DFT results

Q: What does SevenNet-l3i5 (machine-learned potential) give for MgLaNi2Si2 in P-3m1, no. 164 (remark: without LO-TO splitting)?
A: The highest zone-center phonon is 345 cm-1.

Task: estimate the GGA-PBEsol result for TaV2Co5 in I4/mmm, no. 139 (remark: without LO-TO splitting).
Answer: highest zone-center phonon 337 cm-1